Calculated properties

At the HSE12 level, the AlCu (010) surface [P21/m, monoclinic] (10.0 Å thick film) shows an E_vac − EF of 4.70 eV.